{"compound": "LaY2Si6", "space_group": "P6/mmm", "method": "DFT (r2SCAN)", "mean Bader atomic volume of lanthanum [Å^3]": 21.2, "mean Bader atomic volume of yttrium [Å^3]": 16.0, "mean Bader atomic volume of silicon [Å^3]": 21.1}
{"compound": "Na₃RhF₆", "space_group": "P2₁/c, monoclinic", "method": "DFT (r2SCAN)", "mean Bader atomic volume of sodium [Å^3]": 8.1, "mean Bader atomic volume of rhodium [Å^3]": 11.9, "mean Bader atomic volume of fluorine [Å^3]": 14.8}
{"compound": "DyIrSi", "space_group": "Pnma, orthorhombic", "method": "DFT (r2SCAN)", "mean Bader atomic volume of dysprosium [Å^3]": 15.2, "mean Bader atomic volume of iridium [Å^3]": 23.5, "mean Bader atomic volume of silicon [Å^3]": 14.6}
{"compound": "Pt₅P₂", "space_group": "C2/c, monoclinic", "method": "DFT (r2SCAN)", "mean Bader atomic volume of platinum [Å^3]": 16.9, "mean Bader atomic volume of phosphorus [Å^3]": 11.8}
{"compound": "LaScIr₂Al", "space_group": "I4̄m2, tetragonal", "method": "DFT (r2SCAN)", "mean Bader atomic volume of lanthanum [Å^3]": 21.4, "mean Bader atomic volume of scandium [Å^3]": 10.6, "mean Bader atomic volume of iridium [Å^3]": 30.5, "mean Bader atomic volume of aluminum [Å^3]": 8.5}
{"compound": "InTe", "space_group": "P4/m, tetragonal", "method": "r2SCAN+rVV10", "mean Bader atomic volume of indium [Å^3]": 26.3, "mean Bader atomic volume of tellurium [Å^3]": 44.5}
{"compound": "MgAu₅", "space_group": "C2/m, monoclinic", "method": "DFT (r2SCAN)", "mean Bader atomic volume of magnesium [Å^3]": 5.6, "mean Bader atomic volume of gold [Å^3]": 19.8}
{"compound": "SrC₂", "space_group": "C2/m, monoclinic", "method": "DFT (r2SCAN)", "mean Bader atomic volume of strontium [Å^3]": 18.7, "mean Bader atomic volume of carbon [Å^3]": 19.7}